[transition-state theory on rev-vdW-DF2//r2SCAN+rVV10 (no better than guessing on published processes)] bare TiN(100) substrate compared with an amorphous Si₃N₄ substrate exposing 4.3 NH₂ and 4.3 NH sites per nm², initial uptake of (2,4-dimethylpentadienyl)(ethylcyclopentadienyl)ruthenium after the inhibitor pyridine (100 Pa; a layer with a one-molecule gap in each cell wherever it stays), precursor gas at 10 Pa (remark: this method missed its lab check on sticking probabilities; first steps on ideal surfaces, not a film's selectivity; one patch of a glass that a learned potential made; the slab has a lower form; this approach missed its lab check on selectivity; uptake on Si3N4 may be too low; uptake on TiN(100) may be too low): decimal log of the ratio of uptake rates on TiN(100) and on Si₃N₄ at 250 °C = -47.3, decimal log of the ratio of uptake rates on TiN(100) and on Si₃N₄ at 350 °C = -40.7